First-principles data

Crystal, System, Method, Remark, Result
T-phase (P42/nmc) Hf0.5Zr0.5O2 (101) film with 6 layers of metal ions and vacuum on both sides, "indexed on a 3.6 × 3.6 × 5.2 Å cell, Hf and Zr in alternate planes, 1×2 cell, bare, doped with 2 La for Hf and 1 O vacancy per 90 Å² cell, dopants in the outermost cation layer at the face with the lower vacuum level before doping", r²SCAN+rVV10, not checked against measurements, "La solution energy with hexagonal La2O3 as reactant and monoclinic HfO2 as product -1.516 eV per La; vacuum-level offset relative to its undoped value (high-E_vac face minus low-E_vac face, labelled prior to doping) 0.67 eV"
a free-standing (100) film of 6 cation layers cut from polar orthorhombic (Pca21) HfO2, "polar axis c, 1×2 cell, bare, doped with 1 La for Hf and 1 F for O per 51 Å² cell, dopants in the outermost cation layer", one-shot HSE06 on r²SCAN+rVV10 orbitals and geometries, not checked against measurements; the doped film is only metastable, La solution energy with hexagonal La2O3 and HF as sources and monoclinic HfO2 and H2O as sinks -2.548 eV per La